| Compound | Space group | System | Theory | Computed band gap E$_{g}$ [eV] |
|---|---|---|---|---|
| Pb$_{2}$SnS$_{3}$ | I4/mmm, tetragonal | at 1 GPa | LDA | 0.00 |
| KLaSn2O6 | P4/mmm | - | vdW-DF-cx | 1.26 |
| AlB$_{3}$N$_{2}$As$_{2}$ | Pmm2, orthorhombic | at 4 GPa | HSE06@PBE | 0.88 |
| ordered TiCl$_{1.5}$I$_{1.5}$ | Pm, monoclinic | - | vdW-DF-cx | 0.00 |